With ωB97M-V/SMD//B3LYP-D4, we obtain for Ge-O bond breaking by H$_3$PO$_4$(aq) in SiGe modeled as a GeH$_2$(SiH$_3$)-OH cluster (associative pathway, 3 additional explicit waters, etchant concentration 1 mol/L) (remark: this method missed its lab check; the change with temperature is unreliable) a ΔG‡ at 80 °C (maximum rise in G from the reactants or any prior minimum) of 56.7 kJ mol⁻¹, a log10(k$_{Eyring}$/s⁻¹) per bond at 80 °C with 1 mol/L etchant of 4.5, a ΔG‡ at 160 °C (maximum rise in G from the reactants or any prior minimum) of 71.7 kJ mol⁻¹ and a log10(k$_{Eyring}$/s⁻¹) per bond at 160 °C with 1 mol/L etchant of 4.3. Calculations on Si-N bond breaking by H$_3$PO$_4$(aq) in SiCN modeled as a Si(CH$_3$)(OH)$_2$-NHSiH$_3$ cluster (associative pathway, 3 additional explicit waters, etchant concentration 1 mol/L) with ωB97M-V/SMD//B3LYP-D4 (remark: this method missed its lab check; the change with temperature is unreliable; ωB97M-V's Si-N barriers are far below those from measured etch rates) yield a ΔG‡ at 80 °C (maximum rise in G from the reactants or any prior minimum) of 56.1 kJ mol⁻¹, a log10(k$_{Eyring}$/s⁻¹) per bond at 80 °C with 1 mol/L etchant of 4.6, a ΔG‡ at 160 °C (maximum rise in G from the reactants or any prior minimum) of 74.2 kJ mol⁻¹ and a log10(k$_{Eyring}$/s⁻¹) per bond at 160 °C with 1 mol/L etchant of 4.0. Calculations on the solution-phase oxidation by HO$_2$⁻ of the Si–Si linkage in SiH$_2$(OH)–SiH$_2$SiH$_3$ (a cluster mimicking silicon, with water as solvent) (extra explicit H2O: 3, etchant: 1 mol/L, reaction type: multistep oxidation) with ωB97M-V/SMD//B3LYP-D4 (remark: this method missed its lab check; the change with temperature is unreliable) yield a ΔG‡ at 80 °C (maximum rise in G from the reactants or any prior minimum) of 26.6 kJ mol⁻¹ and a log10(k$_{Eyring}$/s⁻¹) per bond at 80 °C with 1 mol/L etchant of 8.9. Calculations on the aqueous oxidation of the Ge-Ge bond of Ge(GeH3)2(OH)-GeH3 (a cluster model of germanium) by peracetic acid (3 further explicit waters, etchant at 1 mol/L, one-step oxidation) with ωB97M-V/SMD//B3LYP-D4 (remark: this method missed its lab check; the change with temperature is unreliable; B3LYP-D4 and ωB97M-V disagree, so the saddle may be misplaced; probably too high, as this functional overestimates saddles with a long O-O bond; ωB97M-V's barriers for Ge and SiGe are far above those from measured etch rates) yield a ΔG‡ at 80 °C (maximum rise in G from the reactants or any prior minimum) of 142.5 kJ mol⁻¹ and a log10(k$_{Eyring}$/s⁻¹) per bond at 80 °C with 1 mol/L etchant of -8.2. With ωB97M-V/SMD//B3LYP-D4, we obtain for the aqueous cleavage of the Ga-O bond of Ga(OH)2(H2O)-OSn(OH)3 (a cluster model of an oxide of In, Ga, Zn or Sn, such as IGZO or ITO) by OH⁻ (3 further explicit waters, etchant at 1 mol/L, hydrolysis) (remark: this method missed its lab check; the change with temperature is unreliable; the metal has fewer neighbors than in many solids, so may react far more easily than its film; the metal may hold too few waters; ωB97M-V's barriers on metals are below measured ones; forms with a further bridge, which can be much lower, were left out) a ΔG‡ at 80 °C (maximum rise in G from the reactants or any prior minimum) of 22.9 kJ mol⁻¹ and a log10(k$_{Eyring}$/s⁻¹) per bond at 80 °C with 1 mol/L etchant of 9.5. Calculations on the aqueous oxidation of the Si-C bond of Si(OSiH3)3-CH3 (a cluster model of a low-k organosilicate) by peracetic acid (extra explicit H2O: 3, etchant: 1 mol/L, reaction type: multistep oxidation) with ωB97M-V/SMD//B3LYP-D4 (remark: this method missed its lab check; the change with temperature is unreliable; probably too high, as this functional overestimates saddles with a long O-O bond) yield a ΔG‡ at 80 °C (maximum rise in G from the reactants or any prior minimum) of 182.1 kJ mol⁻¹ and a log10(k$_{Eyring}$/s⁻¹) per bond at 80 °C with 1 mol/L etchant of -14.1. Calculations on the aqueous cleavage of the Si-C bond of Si(OH)3-CH2OH (a cluster model of a low-k film, as made or after a plasma) by water (3 additional explicit water molecules, pure water, associative mechanism) with ωB97M-V/SMD//B3LYP-D4 (remark: this method missed its lab check; the change with temperature is unreliable) yield a ΔG‡ at 80 °C (maximum rise in G from the reactants or any prior minimum) of 179.2 kJ mol⁻¹, a log10 of the reaction rate per bond in 1/s from the Eyring equation for pure water at 80 °C of -13.6, a ΔG‡ at 160 °C (maximum rise in G from the reactants or any prior minimum) of 193.9 kJ mol⁻¹ and a log10 of the reaction rate per bond in 1/s from the Eyring equation for pure water at 160 °C of -10.4. Calculations on the reaction in which HF$_2$⁻ cleaves the Ge–N bond of Ge(OH)$_3$-NH$_2$, a model fragment of an oxidised germanium nitride surface, in an aqueous medium (associative pathway, 3 additional explicit waters, etchant concentration 1 mol/L) with ωB97M-V/SMD//B3LYP-D4 (remark: this method missed its lab check; the change with temperature is unreliable) yield a ΔG‡ at 80 °C (maximum rise in G from the reactants or any prior minimum) of 39.0 kJ mol⁻¹ and a log10(k$_{Eyring}$/s⁻¹) per bond at 80 °C with 1 mol/L etchant of 7.1. Calculations on acid hydrolysis of the Si–N bond of SiF$_2$-NH in the SiF$_2$NH(SiH$_2$NH)$_2$ ring (silicon nitride cluster model) with H$_3$O⁺ in aqueous solution (associative pathway, 3 additional explicit waters, etchant concentration 1 mol/L) with ωB97M-V/SMD//B3LYP-D4 (remark: this method missed its lab check; the change with temperature is unreliable; ωB97M-V's Si-N barriers are far below those from measured etch rates) yield a ΔG‡ at 80 °C (maximum rise in G from the reactants or any prior minimum) of 71.0 kJ mol⁻¹, a log10(k$_{Eyring}$/s⁻¹) per bond at 80 °C with 1 mol/L etchant of 2.4, a ΔG‡ at 160 °C (maximum rise in G from the reactants or any prior minimum) of 89.2 kJ mol⁻¹ and a log10(k$_{Eyring}$/s⁻¹) per bond at 160 °C with 1 mol/L etchant of 2.2. With ωB97M-V/SMD//B3LYP-D4, we obtain for the aqueous oxidation of the Si-Si bond of Si(BH3⁻)(SiH3)(OH)-SiH3 (a cluster model of silicon with boron) by peracetic acid (3 further explicit waters, etchant at 1 mol/L, one-step oxidation) (remark: this method missed its lab check; the change with temperature is unreliable) a ΔG‡ at 80 °C (maximum rise in G from the reactants or any prior minimum) of 120.3 kJ mol⁻¹ and a log10(k$_{Eyring}$/s⁻¹) per bond at 80 °C with 1 mol/L etchant of -4.9. Calculations on the breaking of the germanium–germanium bond in Ge(GeH$_3$)(OH)$_2$-GeH$_3$ (a molecular model of germanium) by NH$_3$-assisted reaction with liquid water (associative pathway, 3 additional explicit waters, etchant concentration 1 mol/L) with ωB97M-V/SMD//B3LYP-D4 (remark: this method missed its lab check; the change with temperature is unreliable; ωB97M-V's barriers for Ge and SiGe are far above those from measured etch rates) yield a ΔG‡ at 80 °C (maximum rise in G from the reactants or any prior minimum) of 117.4 kJ mol⁻¹ and a log10(k$_{Eyring}$/s⁻¹) per bond at 80 °C with 1 mol/L etchant of -4.5. Calculations on the reaction of the ZrO$_2$ model cluster Zr(OH)$_3$-OZr(OH)$_3$ with two molecules of HF in water that breaks the Zr–O bond (route starting with metal binding of the new group, in 1 M pre-associated etchant with 3 extra explicit solvent waters) with ωB97M-V/SMD//B3LYP-D4 (remark: this method missed its lab check; the change with temperature is unreliable; the metal has fewer neighbors than in many solids, so may react far more easily than its film; the metal may hold too few waters; ωB97M-V's barriers on metals are below measured ones; forms with a further bridge, which can be much lower, were left out) yield a ΔG‡ at 80 °C (maximum rise in G from the reactants or any prior minimum) of 57.8 kJ mol⁻¹ and a base-10 logarithm of the per-bond Eyring rate in s⁻¹ at 80 °C and a pre-associated etchant concentration of 1 mol L⁻¹ of 4.3.